Simulation summary

crystal	case	theory	shortest tungsten-aluminum distance [angstrom]	shortest tungsten-nickel distance [angstrom]	normal expansion relative to the clean grain boundary [angstrom]
tungsten incorporated on the nickel sublattice at the Σ5 (310) symmetric tilt grain boundary about [001] in CsCl-type NiAl	solute coverage 1.29 atoms/nm²	r2SCAN	2.63	2.74	0.08